Lu2Sn2O7 (Fd-3m) by HSE06 → calculated least direct gap 4.46 eV, calculated band gap with spin-orbit coupling 4.44 eV, density 8.50 g/cm³, energy above competing phases -21 meV/atom
Ca2Ge3O8 (C2/m) by HSE06, with r2SCAN's spin-orbit correction → calculated band gap in the photodiode 5.06 eV
Ag2BeSnSe4 (I-4) by AMSET (on HSE06's bands) → mobility of electrons in the photodiode 420.9 cm²/(V s), mobility of holes in the photodiode 42.0 cm²/(V s)
black elemental phosphorus (Cmce) by Meep, on r2SCAN+rVV10 → wire-grid extinction ratio at 365 nm 24.5 dB, wire-grid transmittance at 365 nm 64 %
InSe3 (P1) by a fit to the RPA's screening (on r2SCAN's bands) → inverse range of the screening 1.14 Å⁻¹
Zn2TeO5 (C2/c) by a photodiode's simulation (drift-diffusion, with HSE06's gap and AMSET on r2SCAN's bands) → photodiode bandwidth 11.35 GHz, bandwidth-efficiency product 11.35 GHz, saturation current density 1373.9 A/cm², quantum efficiency at 193 nm 100 %
CaBe2As2 (P-3m1) by r2SCAN → lattice thermal conductivity in its best direction at 300 K by the Boltzmann equation in r2SCAN 31.12 W/(m K), rise in the lattice thermal conductivity in r2SCAN at 300 K with one isotope of each element 1.5 %
cubic CdO2 (Pa-3) by HSEsol → volume 12.1 Å³ per atom
Al2Mo3O12 (Pbcn) by r2SCAN with independent particles and HSE06's gap, at long wavelengths → long-wave birefringence by independent particles 0.007, long-wave refractive index by independent particles 1.88
Cr5Se8 (C2/m) by r2SCAN → redness a* less yellowness b* 4.0
Heusler Co2NbAl by r2SCAN, for the best-conducting or the mean polarisation (remark: above a zero of ε1 at 0.51 eV that is too damped to count) → energy of the lowest plasmon for the best-conducting or the mean polarisation 16.79 eV
8H-carborundum by Boltzmann equation in the hybrid HSE06 → ratio of the best direction's lattice thermal conductivity to the worst's at 300 K by the Boltzmann equation in HSE06 1.51, lattice thermal conductivity in its worst direction at 300 K by the Boltzmann equation in HSE06 286.96 W/(m K), mean width of the phonons, as a share of their frequency, in HSE06 at 300 K 0.1 %, mean lattice thermal conductivity at 300 K by the Boltzmann equation in HSE06 384.31 W/(m K) [experiment: SiC (4H, P63mc): thermal conductivity 4.9 W/(cm K), or 490 W/(m K) (very high purity, lightly n-type)]